Simulation summary

Formula	Theory	Remark	Result
trigonal BiPO4(0001) deposited on spinel ZnAl2S4(111)	r²SCAN+rVV10	-	work per unit area to separate the interface into two free surfaces 1.34 J m⁻²; smallest cross-interface atomic separation 1.74 Å; interface dipole potential step ΔV 0.64 eV
Hg0.125Zn0.8125Mg0.0625Se/Zn0.625Cd0.375S0.5Se0.5 heterostructure grown on GaAs(001)	HSE06 with spin–orbit coupling	-	conduction-band edge of Zn0.625Cd0.375S0.5Se0.5 above that of Hg0.125Zn0.8125Mg0.0625Se 0.010 eV; valence-band edge of Hg0.125Zn0.8125Mg0.0625Se above that of Zn0.625Cd0.375S0.5Se0.5 0.323 eV; calculated band gap of Hg0.125Zn0.8125Mg0.0625Se 1.880 eV; calculated band gap of Zn0.625Cd0.375S0.5Se0.5 2.213 eV
crystalline CuIr electrode on a-HfO2	DFT (r2SCAN)	a learned potential made the glass	work function of the metal surface exposed by separating the interface 5.289 eV; work of adhesion Wad for rigid separation 1.345 J m⁻²
tetragonal Nb3B2(100) deposited on zinc-blende AlSb(110)	r²SCAN+rVV10	this method failed a lab check: work of separation	work per unit area to separate the interface into two free surfaces 2.74 J m⁻²